DFT results

We ran HSE06 on r²SCAN geometries on an In atom (neighbours O at 2.11, 2.12, 2.14, 2.19, 2.23 and 2.52 Å; nearest metal Zn at 3.21 Å; 2.56 Å from the defect) at interstitial H (charge 0; as H on metal; nearest metals Zn at 1.8 Å, Zn at 2.1 Å, In at 2.6 Å, Zn at 2.8 Å and In at 3.1 Å) in a-InGaZnO4 cooled at a rate of 3 × 10¹² K/s (remark: a learned potential made the glass; the structure isn't a minimum in HSE06; this form is never the stable one in HSE06) and found that its Ns↑ − Ns↓ in the atom's PAW sphere is -0.003 electrons, its spin-up minus spin-down p occupancy of the atom's PAW sphere is -0.004 electrons and its spin-up minus spin-down d occupation in the atom's PAW sphere is -0.001 electrons.